Simulation summary

Task: estimate the r2SCAN meta-GGA result for Nb2Mn3Co in P63/mmc.
Answer: net magnetic moment 0.0 μB per atom

Task: estimate the r2SCAN meta-GGA result for Er2Fe3Ga in R-3m, No. 166 (remark: 4f moments left out).
Answer: net magnetic moment 0.0 μB per atom

Q: What does r2SCAN meta-GGA give for Ti2CuSb3 in P-4m2, No. 115 (remark: the magnetic order is undecided)?
A: The net magnetic moment is 0.1 μB per atom.

Task: estimate the r2SCAN+rVV10 result for rhombohedral Sb2Se3 in R-3m.
Answer: net magnetic moment 0.0 μB per atom

Task: estimate the HSE06 hybrid DFT result for TiV2O4 in Fd-3m, No. 227.
Answer: net magnetic moment 0.0 μB per atom

Q: What does r2SCAN meta-GGA give for CaHfS3 (calcium hafnium sulfide) in Pnma, No. 62?
A: The net magnetic moment is 0.0 μB per atom.

Q: What does r2SCAN meta-GGA give for orthorhombic beta-lithium aluminate?
A: The net magnetic moment is 0.0 μB per atom.

Task: estimate the r2SCAN meta-GGA result for Cs3OBr in Pm-3m, No. 221.
Answer: net magnetic moment 0.0 μB per atom

Q: What does r2SCAN meta-GGA give for Y6MgSi2S14 in P3, No. 143?
A: The net magnetic moment is 0.0 μB per atom.

Q: What does r2SCAN meta-GGA give for Zr5Rh in Cmcm, No. 63?
A: The net magnetic moment is 0.0 μB per atom.

Q: What does r2SCAN meta-GGA give for TaAu4 in I4/mmm?
A: The net magnetic moment is 0.0 μB per atom.

Task: estimate the r2SCAN meta-GGA result for Tl4GeS4 in Cc.
Answer: net magnetic moment 0.0 μB per atom

Q: What does r2SCAN meta-GGA give for GdNi2B2 in C2/c, No. 15 (remark: the magnetic order is undecided)?
A: The net magnetic moment is 1.4 μB per atom.

Q: What does r2SCAN meta-GGA give for Sr2AuPb2 in C2/m, No. 12?
A: The net magnetic moment is 0.0 μB per atom.

Q: What does r2SCAN meta-GGA give for Y2GeP in Cmcm, No. 63?
A: The net magnetic moment is 0.0 μB per atom.

Q: What does r2SCAN meta-GGA give for SrCa2Sb2 in P-3m1, No. 164?
A: The net magnetic moment is 0.0 μB per atom.